Task: estimate the r²SCAN on HSE06 geometries result for a Si$_{\mathrm{i}}$ center in beta-silicon nitride (charge -1, spin 1/2, about Cs symmetry, nucleus: N with 4 Si at 1.80 to 2.08 Å, 2.08 Å from the atom with the most spin) (remark: in a test radical the isotropic part was over 25% off the all-electron value).
Answer: isotropic hyperfine parameter A$_{iso}$ of ¹⁴N 1.19 MHz and nitrogen-14 anisotropic hyperfine parameter (A∥ − a)/2 0.63 MHz